DFT results

Q: What does r²SCAN ΔSCF on r²SCAN+rVV10 geometries give for an N atom (in C6H20AlN3; bonded to H, 2 C and Al) of reacted Al(NMe2)3 (turned into C6H20AlN3 (with H2 from the slab, on O)) on amorphous SiO2 surface at a coverage of 4.1 OH per nm² (adsorbate coverage of 0.69 per nm²) (remark: not checked against measurements; one small patch, and a learned potential made the glass; the surface is metastable, as it has a lower form; other products may be lower)?
A: The binding-energy shift of the N 1s photoelectron peak relative to N attached to 2 C and one Al in gaseous tris(dimethylamino)alane is 3.28 eV, the initial-state part of the N 1s shift (relative to N bonded to 2 C and Al in gaseous Al(NMe2)3) is 3.60 eV and the final-state (screening) part of the N 1s shift (relative to N bonded to 2 C and Al in gaseous Al(NMe2)3) is -0.32 eV.